Simulation summary

Sc₂Ni₂In in P4/mbm by r²SCAN -> rigidity modulus 46 GPa, modulus of elasticity 121 GPa
A15 Mo3Al in Pm-3n by r²SCAN -> rigidity modulus 130 GPa, modulus of elasticity 330 GPa